DFT results

β-Si3N4(0001) covered with NH2 (6.0 nm⁻²) and NH (6.0 nm⁻²), band of the bend of NH bonded to two Si (the lower in wavenumber of 2 such; one mode per cell) at the reacting site after the step N-H* + SiMe2(NMe2)2 → N-SiMe(NMe2)2* + CH4, cell area 1.5 nm² / r2SCAN+rVV10 (remark: such values missed their lab check in r2SCAN+rVV10; the product may have lower forms) / band position (harmonic approximation) 867 1/cm / harmonic freq. (deuterated, H → D) 632 1/cm
α-alumina, H_i–V_O center, charge -3, C1 symmetry, local vibrational mode: the 2nd highest of 3 / PBEsol at r2SCAN's lattice / harmonic wavenumber ν̃ 1486 1/cm
monoclinic hafnium oxide in P21/c, #14, Sr_Hf–C_O center, charge +2, at a 3-fold site of O, C1 symmetry, local vibrational mode: the 3rd highest of 3, mostly of atoms other than the defect's C / HSE06 at r2SCAN's lattice (remark: its lab check passed, but had no case like this; may lie within the host's longitudinal optical band) / harmonic wavenumber ν̃ 869 1/cm
OH-terminated amorphous SiO2 (4.1 OH nm⁻²), band of the symmetric Si-Cl stretch of Cl bonded to Si (mixed with the skeletal bend at SiH bonded to two Cl and O; one mode per cell) at the reacting site after the step O-H* + SiHCl3 → O-SiHCl2* + HCl, cell area 1.5 nm² / rev-vdW-DF2 (remark: such values missed their lab check in r2SCAN+rVV10; one small patch, and a learned potential made the glass; the product may have lower forms; less sure, as it couples to atoms that were held) / band position (harmonic approximation) 484 1/cm
(NH2 + H)/AlN(10-10) at full coverage (one NH2 atop each surface Al, one H atop each surface N), band of the symmetric N-H stretch of weakly hydrogen-bonded NH2 bonded to Al (4 modes per cell) at the reacting site after the step N-H* + MoO2Cl2 → N-MoO2Cl* + HCl, cell area 0.9 nm² / r2SCAN+rVV10 (remark: the product may have lower forms) / harmonic freq. (intensity-weighted avg.) 3439 1/cm / harmonic freq. (deuterated, H → D) 2492 1/cm
4H-SiC in P63mc, interstitial C next to interstitial O, 4H polytype, charge +2, Cs symmetry, local vibrational mode: the 3rd highest of 6 found about its light atoms / HSE06 at r2SCAN's lattice (remark: further local modes may be missing) / harmonic wavenumber ν̃ 1087 1/cm
cuprite cuprous oxide, H_i–V_O center, charge +1, D2d but nearly Td symmetry, local vibrational mode: the highest of 2, 2-fold degenerate / PBEsol at r2SCAN's lattice (remark: the H fills the vacancy) / harmonic vibrational frequency (72-site supercell, single k-point) 1280 1/cm
GaN (gallium nitride), O_i, charge 0, Cs symmetry, local vibrational mode: the highest of 3, mainly a stretch of N-O / DFT (r2SCAN) / harmonic wavenumber ν̃ 1032 1/cm / harmonic vibrational frequency with ¹⁸O substituted for ¹⁶O at the defect O atom 1000 1/cm / harmonic LVM frequency for ¹⁵N instead of ¹⁴N at one nitrogen located 1.46 Å from the defect oxygen 1018 1/cm